DFT results

According to r2SCAN+rVV10, a substrate-free ZrO2 film 8 cation layers thick, cut parallel to the (-101) plane of the monoclinic P21/c crystal (1 O replaced by 2 Cl apiece on each surface per 35 Å² cell) (remark: not checked against measurements) has a tensile surface stress along the 5.23 Å in-plane lattice vector (compression negative) of 1.34 N/m, a surface stress σs perpendicular to the 5.23 Å cell vector (negative if compressive) of 0.76 N/m and a surface shear stress magnitude along the 5.23 Å cell vector of 0.01 N/m.